DFT results

| Compound | Symmetry | Case | Functional | Result |
|---|---|---|---|---|
| Cr3Si-type trimolybdenum silicide | - | - | WC | D(E) averaged from about 0.4 eV below to about 0.4 eV above EF 0.492 states/eV per atom |
| Ge3Ir4SiY2 | P-4m2 | neutral Ir vacancy (site 1 of 3), 30-atom cell | N12 | D(E) averaged from about 0.4 eV below to about 0.4 eV above EF 0.526 states/eV per atom |
| HfZr6N7 | C2/m | neutral Zr vacancy (site 1 of 3), 28-atom cell | PBEsol | D(E) averaged from about 0.4 eV below to about 0.4 eV above EF 0.282 states/eV per atom |
| In2TaTi5 | I4/mmm | - | HSE06 | D(E) averaged from about 0.4 eV below to about 0.4 eV above EF 0.776 states/eV per atom; alloy formation enthalpy from the P4/mmm parent compounds Ti3In and Ta3In -36.89 meV per atom |
| CrCuNi14 | P4/mmm | neutral Ni vacancy (site 1 of 5), 32-atom cell | r2SCAN | D(E) averaged from about 0.4 eV below to about 0.4 eV above EF 1.163 states/eV per atom; spin polarisation in the vicinity of the Fermi level -46.83 %; total magnetic moment per cell 22.35 μ_B; largest atomic spin magnetic moment 2.556 μ_B |
| Al2Pt3 | P6_3/mmc | - | SOGGA | D(E) averaged from about 0.4 eV below to about 0.4 eV above EF 0.221 states/eV per atom |
| Mg7YZn5 | C2 | Cd incorporated on the Zn sublattice (12-fold site), 1 in 10 | SOGGA | D(E) averaged from about 0.4 eV below to about 0.4 eV above EF 0.330 states/eV per atom |
| AuIrRhZn3Zr3 | P3 | Fe incorporated on the Ir sublattice, 1 in 6 | PBEsol | D(E) averaged from about 0.4 eV below to about 0.4 eV above EF 0.617 states/eV per atom |
| AuIn4Ni | P4/mmm | neutral Au vacancy, 24-atom cell | optPBE-vdW | D(E) averaged from about 0.4 eV below to about 0.4 eV above EF 0.476 states/eV per atom |
| C6NbTa4V | P-3m1 | - | HISS | D(E) averaged from about 0.4 eV below to about 0.4 eV above EF 0.264 states/eV per atom |
| BaNi2Pt3 | P6/mmm | neutral Pt on the Ni site, 36-atom cell | r2SCAN | D(E) averaged from about 0.4 eV below to about 0.4 eV above EF 0.917 states/eV per atom |
| InNi2PdSb | P3m1 | neutral In on the Pd site, 30-atom cell | HSE12s | D(E) averaged from about 0.4 eV below to about 0.4 eV above EF 0.372 states/eV per atom |